Simulation summary

Formula & Symmetry & System & Method & Result \\
\hline
As4K7Ta & Pmn21 & neutral As-site vacancy (8-fold site), 24-atom cell, from the pure elements & HSE06 & formation energy 3.47 eV \\
AsBiSb2Sc4 & P2/m & neutral Bi antisite on the As site, 32-atom cell & PBEsol & electronic DOS in a window of about ±0.4 eV centered on the Fermi energy 0.227 states/eV per atom \\
Al2Pt22Rh3 & Fmm2 & middle pair & MACE-MPA-0 (machine-learned potential) & pair binding energy (negative = bound) 0.155 eV \\
N4Sc3Zr & Pm-3m & P incorporated on the N sublattice (next to 6 Sc), 1 in 16 & PBEsol & substitution energy E_sub 3.23 eV \\